Computed values

SrIrRhB2 in P2/c, 2 + 2 superlattice
functional: DFT-r2SCAN
mean separation ⟨d⟩ between iridium and its 4 closest neighbors: 2.124 Å
mean separation ⟨d⟩ between rhodium and its 4 closest neighbors: 2.131 Å